Simulation summary

Calculations on the Cd_Al substitutional defect at the Σ5(210)[001] STGB in fcc Al (boundary decorated with one Cd atom per 0.18 nm², elongated along its normal at 0 K with the cross-section held fixed, bicrystal cell of 32 sites, smallest width 4.0 Å, interboundary distance 15 Å, strain computed from the undecorated bicrystal's length) with r²SCAN yield a radius of the largest void, to the nearest nucleus (at 18% strain) of 3.0 Å and a largest lateral slip between neighbouring atoms (at 18% strain) of 2.7 Å.